Simulation summary

An O atom (bonded to 1 In and 2 Ga; 3.24 Å from the defect) at interstitial H (charge +1; as a hydroxyl; nearest metals Ga at 2.6 Å, In at 2.7 Å, In at 2.7 Å, Ga at 3.0 Å and Zn at 3.4 Å) in amorphous InGaZnO4 was studied in DFT (r2SCAN) (remark: such values missed their lab check; a learned potential made the glass; includes a lasting rearrangement of the glass), where its C_Q(¹⁷O) equals 5.92 MHz and its EFG asymmetry parameter η equals 0.46. Within LAK on r2SCAN geometries, an O atom (bonded to 1 In and 2 Ga at 1.88 to 2.13 Å) in amorphous indium gallium oxide with an atomic In:Ga ratio of 1:5 (defect-free, quenched sample 4) (remark: such values missed their lab check; a learned potential made the glass) is found to have a C_Q(¹⁷O) of -4.01 MHz. Within r2SCAN with semicore states, an O atom (bonded to 3 In at 2.10 to 2.18 Å) in amorphous indium zinc oxide with an atomic In:Zn ratio of 2:1 (defect-free, quenched sample 8) (remark: such values missed their lab check; a learned potential made the glass) is found to have a C_Q(¹⁷O) of 4.34 MHz. Within DFT (r2SCAN), an O atom (bonded to 1 In, 1 Ga and 2 Zn; 3.67 Å from the defect) at interstitial H (charge +1; as a hydroxyl; nearest metals Ga at 2.2 Å, Ga at 2.4 Å, Zn at 2.5 Å, In at 3.0 Å and In at 3.0 Å) in amorphous mixed oxide of indium, gallium and zinc in the atomic proportions 3:2:1 (remark: such values missed their lab check; a learned potential made the glass; the sign means little, as η is near 1) is found to have a C_Q(¹⁷O) of 2.17 MHz and an EFG asymmetry parameter η of 0.90. An O atom (bonded to 1 Ga and 2 Zn; 3.12 Å from the defect) at an O vacancy (charge 0; the missing O was bonded to 2 Ga and 1 Zn; nearest metals Ga at 1.4 Å, Zn at 1.9 Å, Ga at 2.0 Å, Ga at 3.3 Å and Ga at 3.4 Å) in amorphous gallium zinc oxide with an atomic Ga:Zn ratio of 1:1 was studied in LAK on r2SCAN geometries (remark: such values missed their lab check; a learned potential made the glass), where its C_Q(¹⁷O) equals -2.98 MHz. An O atom (of a hydroxyl; neighbours In at 2.18 Å (which has 6 O), In at 2.20 Å (5 O), In at 2.33 Å (6 O); H at 0.971 Å; 0.97 Å from the defect) at interstitial H (charge +1; as a hydroxyl; nearest metals In at 2.7 Å, In at 2.7 Å, In at 2.8 Å, Ga at 3.1 Å and In at 3.5 Å) in amorphous In-Ga oxide (In:Ga = 3:1) was studied in DFT (r2SCAN) (remark: such values missed their lab check; a learned potential made the glass), where its C_Q(¹⁷O) equals -6.27 MHz and its EFG asymmetry parameter η equals 0.16. An O atom (bonded to 2 Ga and 1 Zn at 1.80 to 1.99 Å) (the lower in coupling of 2 such) in amorphous gallium zinc oxide with an atomic Ga:Zn ratio of 2:1 (defect-free, quenched sample 3) was studied in LAK on r2SCAN geometries (remark: such values missed their lab check; a learned potential made the glass), where its C_Q(¹⁷O) equals -4.72 MHz. An O atom (bonded to 1 Ga and 3 Zn at 1.87 to 2.04 Å) in amorphous gallium zinc oxide with an atomic Ga:Zn ratio of 1:5 (defect-free, quenched sample 7) was studied in r2SCAN with semicore states (remark: such values missed their lab check; a learned potential made the glass; the sign means little, as η is near 1), where its C_Q(¹⁷O) equals -1.68 MHz. Within HSE06 on r2SCAN geometries, an O atom (bonded to 2 Ga and 1 Zn; 3.61 Å from the defect) at an O vacancy holding one H (charge +1; as H on metal; the missing O was bonded to 1 Ga and 3 Zn; nearest metals Ga at 1.8 Å, Zn at 2.3 Å, Zn at 2.4 Å, Zn at 2.5 Å and Zn at 3.6 Å) in amorphous Ga-Zn oxide (Ga:Zn = 1:2) (remark: such values missed their lab check; a learned potential made the glass) is found to have a C_Q(¹⁷O) of 4.78 MHz. An O atom (neighbours Ga at 1.81 Å (which has 4 O), Zn at 1.92 Å (4 O), Ga at 1.97 Å (3 O); 3.49 Å from the defect) at an O vacancy with one H 3.1 Å away (charge -1; as H on metal; the missing O was bonded to 3 Ga; the metals nearest to the vacant site are Ga at 1.6 Å, Ga at 2.3 Å, Ga at 2.6 Å, Ga at 3.0 Å and Zn at 3.2 Å) in amorphous In-Ga-Zn oxide (In:Ga:Zn = 1:4:1) was studied in HSE06 on r2SCAN geometries (remark: such values missed their lab check; a learned potential made the glass; it may ionize in a larger cell; metals trap two of the electrons, and in HSE06 such forms are almost never as stable as charge +1; includes a lasting rearrangement of the glass; the sign means little, as η is near 1), where its C_Q(¹⁷O) equals 5.71 MHz and its EFG asymmetry parameter η equals 0.98. An O atom (bonded to 2 In and 1 Ga; 3.93 Å from the defect) at interstitial H (charge +1; as a hydroxyl; nearest metals In at 2.5 Å, In at 2.6 Å, In at 2.8 Å, Ga at 2.9 Å and In at 3.0 Å) in amorphous In-Ga oxide (In:Ga = 2:1) was studied in DFT (r2SCAN) (remark: such values missed their lab check; a learned potential made the glass; includes a lasting rearrangement of the glass), where its C_Q(¹⁷O) equals 4.46 MHz and its EFG asymmetry parameter η equals 0.60. An O atom (bonded to 2 In and 2 Zn; 2.73 Å from the defect) at an O vacancy with one H 3.7 Å away (charge -1; as H on metal; the missing O was bonded to 2 In and 2 Zn; the metals nearest to the vacant site are Zn at 1.8 Å, In at 2.0 Å, Zn at 2.3 Å, In at 2.7 Å and In at 3.4 Å) in amorphous mixed oxide of indium, gallium and zinc in the atomic proportions 5:1:6 was studied in LAK on r2SCAN geometries (remark: such values missed their lab check; a learned potential made the glass; it may ionize in a larger cell; metals trap two of the electrons, and in HSE06 such forms are almost never as stable as charge +1), where its C_Q(¹⁷O) equals -1.71 MHz. Within DFT (r2SCAN), an O atom (bonded to 2 In and 2 Zn; 2.60 Å from the defect) at an O vacancy with two H 4.1 and 4.2 Å away (charge 0; as two H on metals; the missing O was bonded to 4 In; the metals nearest to the vacant site are In at 2.3 Å, In at 2.6 Å, In at 2.6 Å, In at 2.8 Å and Zn at 3.0 Å) in amorphous indium zinc oxide with an atomic In:Zn ratio of 1:2 (remark: such values missed their lab check; a learned potential made the glass; the sign means little, as η is near 1) is found to have a C_Q(¹⁷O) of -2.62 MHz and an EFG asymmetry parameter η of 0.97. Within DFT (r2SCAN), an O atom (bonded to 1 Ga and 3 Zn; to 1 Ga and 2 Zn without the defect; 2.75 Å from the defect) at interstitial H (charge -1; as H on metal; nearest metals Zn at 1.6 Å, Ga at 1.8 Å, Ga at 2.6 Å, Ga at 3.2 Å and In at 3.2 Å) in amorphous mixed oxide of indium, gallium and zinc in the atomic proportions 1:2:1 (remark: such values missed their lab check; a learned potential made the glass; usually not the lowest form at this charge; includes a lasting rearrangement of the glass) is found to have a C_Q(¹⁷O) of -3.45 MHz and an EFG asymmetry parameter η of 0.68. Within DFT (r2SCAN), an O atom (neighbours Ga at 1.86 Å (which has 5 O), Zn at 1.89 Å (5 O), Zn at 1.90 Å (4 O); 3.94 Å from the defect) at an O vacancy (charge +2; the missing O was bonded to 3 In and 1 Zn; nearest metals Zn at 2.0 Å, In at 2.2 Å, In at 2.6 Å, Zn at 2.8 Å and In at 3.2 Å) in amorphous mixed oxide of indium, gallium and zinc in the atomic proportions 2:1:2 (remark: such values missed their lab check; a learned potential made the glass) is found to have a C_Q(¹⁷O) of 4.45 MHz and an EFG asymmetry parameter η of 0.33. An O atom (bonded to 3 In; 3.27 Å from the defect) (the lower in coupling of 2 such) at interstitial H (charge -1; as a hydroxyl; nearest metals In at 2.7 Å, In at 2.8 Å, In at 2.9 Å, In at 3.2 Å and In at 3.7 Å) in amorphous-phase In₂O₃ was studied in LAK on r2SCAN geometries (remark: such values missed their lab check; a learned potential made the glass; metals trap two of the electrons, and in HSE06 such forms are almost never as stable as charge +1), where its C_Q(¹⁷O) equals 5.70 MHz. An O atom (bonded to 1 In and 2 Ga; 2.59 Å from the defect) at interstitial H (charge -1; as H on metal; nearest metals Ga at 1.7 Å, Zn at 1.8 Å, Ga at 2.7 Å, Ga at 3.1 Å and In at 3.2 Å) in amorphous mixed oxide of indium, gallium and zinc in the atomic proportions 2:3:1 was studied in HSE06 on r2SCAN geometries (remark: such values missed their lab check; a learned potential made the glass; usually not the lowest form at this charge), where its C_Q(¹⁷O) equals 5.25 MHz. An O atom (bonded to 1 In, 1 Ga and 2 Zn; 2.80 Å from the defect) at an O vacancy (charge +2; the missing O was bonded to 2 Ga and 1 Zn; nearest metals Ga at 1.4 Å, Zn at 2.2 Å, Ga at 2.5 Å, Zn at 2.7 Å and Zn at 2.8 Å) in amorphous mixed oxide of indium, gallium and zinc in the atomic proportions 2:1:3 was studied in LAK on r2SCAN geometries (remark: such values missed their lab check; a learned potential made the glass; includes a lasting rearrangement of the glass), where its C_Q(¹⁷O) equals -3.15 MHz. Within HSE06 on r2SCAN geometries, an O atom (bonded to 1 In and 2 Ga; 2.72 Å from the defect) at interstitial H (charge -1; as H on metal; nearest metals Ga at 1.6 Å, In at 2.6 Å, Ga at 2.7 Å, Zn at 2.7 Å and Ga at 2.8 Å) in amorphous In-Ga-Zn oxide (In:Ga:Zn = 2:1:1) (remark: such values missed their lab check; a learned potential made the glass; usually not the lowest form at this charge) is found to have a C_Q(¹⁷O) of -5.00 MHz. An O atom (bonded to 4 In; 3.97 Å from the defect) at interstitial H (charge +1; as a hydroxyl; nearest metals In at 2.6 Å, In at 2.6 Å, In at 2.6 Å, In at 2.8 Å and In at 3.4 Å) in amorphous In-Zn oxide (In:Zn = 5:1) was studied in DFT (r2SCAN) (remark: such values missed their lab check; a learned potential made the glass), where its C_Q(¹⁷O) equals 1.53 MHz and its EFG asymmetry parameter η equals 0.39. Within LAK on r2SCAN geometries, an O atom (bonded to 3 Ga; 2.67 Å from the defect) at interstitial H (charge -1; as a hydroxyl; nearest metals Ga at 2.4 Å, Ga at 2.5 Å, Ga at 2.8 Å, Ga at 3.0 Å and Ga at 3.2 Å) in amorphous Ga-Zn oxide (Ga:Zn = 5:1) (remark: such values missed their lab check; a learned potential made the glass; metals trap two of the electrons; includes a lasting rearrangement of the glass) is found to have a C_Q(¹⁷O) of 4.68 MHz. An O atom (bonded to 1 In and 3 Zn; 2.96 Å from the defect) at an O vacancy with one H 3.5 Å away (charge -1; as H on metal; the missing O was bonded to 1 In and 3 Zn; the metals nearest to the vacant site are Zn at 1.5 Å, Zn at 2.0 Å, Zn at 2.1 Å, In at 2.1 Å and In at 3.5 Å) in amorphous indium zinc oxide with an atomic In:Zn ratio of 1:3 was studied in LAK on r2SCAN geometries (remark: such values missed their lab check; a learned potential made the glass; it may ionize in a larger cell; metals trap two of the electrons, and in HSE06 such forms are almost never as stable as charge +1), where its C_Q(¹⁷O) equals -2.51 MHz. An O atom (neighbours Ga at 1.89 Å (which has 3 O), In at 2.14 Å (5 O), In at 2.29 Å (5 O), In at 2.29 Å (6 O); 2.27 Å from the defect) at an O vacancy (charge 0; the missing O was bonded to 2 In and 1 Ga; nearest metals Ga at 1.5 Å, In at 1.6 Å, In at 2.3 Å, In at 3.2 Å and In at 3.5 Å) in amorphous mixed oxide of indium, gallium and zinc in the atomic proportions 10:1:1 was studied in LAK on r2SCAN geometries (remark: such values missed their lab check; a learned potential made the glass), where its C_Q(¹⁷O) equals 2.95 MHz and its EFG asymmetry parameter η equals 0.53. An O atom (bonded to 3 Ga; 3.77 Å from the defect) at an O vacancy holding one H (charge -1; as H on metal; the missing O was bonded to 3 Ga; nearest metals Ga at 1.9 Å, Ga at 2.0 Å, Ga at 2.2 Å, Ga at 3.0 Å and Ga at 3.2 Å) in amorphous Ga2O3 was studied in DFT (r2SCAN) (remark: such values missed their lab check; a learned potential made the glass; metals trap two of the electrons), where its C_Q(¹⁷O) equals 3.87 MHz and its EFG asymmetry parameter η equals 0.79.